DFT results

## ordered In0.625Ga0.375As in Pmm2, no. 25, As-site S (site 1 of 6), 1 in 16
SevenNet-0 (machine-learned potential) results
energy of substitution: -0.36 eV

## RaCd2Sb2 in P-3m1, (10-11) surface, 11.1 Å film
PBEsol results
calculated band gap: 0.46 eV

## HfBa2Te4 in P21/m, no. 11, neutral missing Hf atom, 28-atom cell
r2SCAN results
remark: doubtful
max. atomic spin moment m_s: 0.653 μB

## Cu8AgPt3 (001) surface in C2/m, no. 12, 6.4 Å film
r2SCAN+rVV10 results
remark: doubtful: the cells may differ in a second way, such as a distortion that only some of them made, so their differences needn't come from the stated change
workfunction: 5.12 eV

## Al5As2Sb3 in Cm
HSE12s results
calculated E_g^dir: 1.989 eV

## AgCaAsO4 in Cmcm, no. 63
HSE06 results
calculated largest E_g near the Fermi energy: 3.161 eV
calculated E_gap (HOMO-LUMO): 3.161 eV

## C in R-3m, no. 166
rev-vdW-DF2 results
calculated E_gap (HOMO-LUMO): 0.000 eV

## stannite CdCu2GeSe4, Ge-site Ru, 1 in 4
r2SCAN results
lattice parameter along the a axis: 5.769 Å
cell length c: 11.02 Å
mean dopant-site bond length (CN = 4): 2.365 Å
ΔV/V (per-atom volumes): -0.678 %